DFT results

Formula; Functional; Shortest bond from adsorbate C to surface Rh [Å]; Longest C-C bond length within the adsorbate [Å]; C-O bond length within the adsorbate [Å]
CHCC(O)CHCHCC/Rh(100); rev-vdW-DF2; 1.97; 1.52; 1.23